Computed values

[PBEsol on HSE06 geometries] 4H-silicon carbide, interstitial Rh atom, 4H polytype, charge 0, spin 1/2, about C1 symmetry, nucleus: Rh with 4 C at 1.96 to 2.21 Å and 6 Si at 2.14 to 2.57 Å, part of the defect, 1.96 Å from the atom with the most spin (remark: transition-metal guests' couplings missed their lab check; the orbital term is left out, and may be large): isotropic ¹⁰³Rh hyperfine coupling a = 12.1 MHz, anisotropic ¹⁰³Rh hyperfine constant b (A∥ = a + 2b) = 8.41 MHz